Calculated properties

[ωB97M-V//PBE0-D3(BJ)] gas-phase reaction Re(CF3)(CO)5 → Re(CF3)(CO)4 + CO (remark: not checked against measurements): free energy change ΔG for the reaction at 700 K, 1 bar = 54 kJ/mol
[ωB97M-V//PBE0-D3(BJ)] gas-phase reaction Zr(NiPr2)(OMe)3 → ZrH(OMe)3 + iPrN=CMe2 (remark: not checked against measurements): free energy change ΔG for the reaction at 700 K, 1 bar = 27 kJ/mol
[ωB97M-V//PBE0-D3(BJ)] the gas-phase reaction TiCpH3 → TiCpH2 + H (remark: not checked against measurements): free energy change ΔG for the reaction at 700 K, 1 bar = 143 kJ/mol
[ωB97M-V//PBE0-D3(BJ)] the gas-phase reaction Fe(CO)4(CNMe) → Fe(CO)4 + CNMe, CNMe: methyl isocyanide (remark: this method missed its lab check; unsure, as CCSD(T) disagrees; a ground state's spin is unsure): free energy change ΔG for the reaction at 700 K, 1 bar = 28 kJ/mol